Computed values

Si-I, pair made of a Sn substitutional and an interstitial N atom (Sn_Si–N_i), most stable geometry for each charge state | HSE06 (remark: a charge isn't stable at this strain) | formation energy shift for q = -1 at EF = EV under +2% in-plane biaxial strain on (001), energetically preferred orientation -572 meV